Calculated properties

We ran a mean-field microkinetic model on RPBE//rev-vdW-DF2 (worse than guessing on published processes) on plasma-free ALD of Ru metal on Ru(0001) by successive pulses of RuOF4, CH3CH2I and H2 (doses: 10 Pa for 2 s then 100 Pa for 10 s then 100 Pa for 10 s, with 5 s purges) (remark: this model missed its lab check; no growth of Ru; that may be false, as this functional puts deposition too far uphill) and found that its net Ru growth per cycle (200 °C) is 0.00 atoms/nm² and its net Ru growth per cycle (300 °C) is 0.041 atoms/nm².